Calculated properties

ordered Sn₀.₃₇₅Ge₀.₂₅Si₀.₃₇₅ in No. 156 by r²SCAN -> lattice constant a 4.145 Å, lattice constant c 13.94 Å, density 4.687 g/cm³, mean distance to the nearest neighbour 2.512 Å
HfTiP in No. 189, uniaxial strain ∥ [11-20]: -0.5% by r²SCAN -> lattice constant a 6.768 Å, lattice constant c 3.624 Å, density 8.946 g/cm³, mean distance to the nearest neighbour 2.581 Å, shortest distance from Hf to its first shell of neighbours 2.729 Å, longest distance from Hf to its first shell of neighbours 3.024 Å
Zr₂Ti₃Si₄ in No. 14 by r²SCAN -> lattice constant a 6.830 Å, lattice constant b 6.819 Å, lattice constant c 6.637 Å, density 4.981 g/cm³, mean distance to the nearest neighbour 2.541 Å, β of the conventional cell 109.0 °
ordered Ba₀.₅Sr₀.₅AgAuSnSe₄ in No. 3 by HSE06 -> lattice constant a 7.013 Å, lattice constant b 8.250 Å, lattice constant c 8.038 Å, density 6.096 g/cm³, mean distance to the nearest neighbour 2.596 Å, β of the conventional cell 93.66 °
Pd₄Cu₃Ge in No. 139 by r²SCAN -> lattice constant a 4.323 Å, lattice constant c 11.58 Å, density 10.57 g/cm³, mean distance to the nearest neighbour 2.592 Å
AlTeS in P21/c by r²SCAN -> lattice constant a 6.711 Å, lattice constant b 4.587 Å, lattice constant c 9.125 Å, density 4.413 g/cm³, mean distance to the nearest neighbour 2.483 Å, β of the conventional cell 90.21 °
ordered PbS₀.₅Te₀.₅ in No. 70, chemically ordered, I41/amd by HSE06 -> lattice constant a 6.297 Å, lattice constant c 12.43 Å, density 7.739 g/cm³, mean distance to the nearest neighbour 2.973 Å
Nb3TaMo4 in P4/mmm by r²SCAN -> lattice constant a 3.215 Å, lattice constant c 12.91 Å, density 10.50 g/cm³, mean distance to the nearest neighbour 2.787 Å
CoPt₂Ni₉ in No. 164 by PBEsol -> lattice constant a 5.038 Å, lattice constant c 6.159 Å, density 11.99 g/cm³, mean distance to the nearest neighbour 2.480 Å, shortest distance from Co to its first shell of neighbours 2.465 Å, longest distance from Co to its first shell of neighbours 2.519 Å
Sr₂Cu₂ZrSe₅ in No. 12, uniaxial strain ∥ [010]: -1.5% by r²SCAN -> lattice constant a 13.67 Å, lattice constant b 3.985 Å, lattice constant c 9.545 Å, density 5.611 g/cm³, mean distance to the nearest neighbour 2.568 Å, shortest distance from Cu to its first shell of neighbours 2.404 Å
SrNb₂O₆ in No. 162, -2.4% biaxial strain parallel to (0001) by HSE06 -> lattice constant a 5.165 Å, lattice constant c 5.469 Å, density 4.856 g/cm³, mean distance to the nearest neighbour 2.026 Å, shortest distance from Nb to its first shell of neighbours 1.961 Å, longest distance from Nb to its first shell of neighbours 1.961 Å; vs expt.: unstrained SrNb2O6 (monoclinic, P21/c): density 5.11 g/cm³ (298 K)
PbMgSn2Se4 in Cmmm by r²SCAN -> lattice constant a 8.429 Å, lattice constant b 11.86 Å, lattice constant c 4.181 Å, density 6.238 g/cm³, mean distance to the nearest neighbour 2.898 Å